## Ca2Ir2AlSi (P4mm, tetragonal)
DFT-HSE06 results
density of states within about 0.2 eV of the Fermi level: 0.376 states/eV per atom

## C15 NbCr2 (Fd-3m, cubic), +2.4% uniaxial strain along [110]
DFT-r2SCAN results
density of states within about 0.2 eV of the Fermi level: 0.984 states/eV per atom
energy relative to the unstrained cell: 4.457 meV/atom
uniaxial stress, positive in tension: 4.431 GPa

## ZrOsSi (P-62m, hexagonal)
r2SCAN+SOC results
density of states within about 0.2 eV of the Fermi level: 0.450 states/eV per atom

## W3Ti (Ama2, orthorhombic)
HISS+SOC results
remark: doubtful
density of states within about 0.2 eV of the Fermi level: 0.640 states/eV per atom

## Ba2PdLi (R3m)
AM05 results
density of states within about 0.2 eV of the Fermi level: 0.974 states/eV per atom
mean Fermi velocity: 2.792 10⁵ m/s

## CaF2-type cobalt disilicide
SCAN+rVV10 results
density of states within about 0.2 eV of the Fermi level: 0.321 states/eV per atom
mean Fermi velocity: 7.924 10⁵ m/s

## Nb4C2SnS (P-6m2)
MS2 results
density of states within about 0.2 eV of the Fermi level: 0.437 states/eV per atom

## In3TeIS (P3m1, trigonal), on the lattice of In3TeSeS
DFT-HSE06 results
remark: doubtful
density of states within about 0.2 eV of the Fermi level: 0.391 states/eV per atom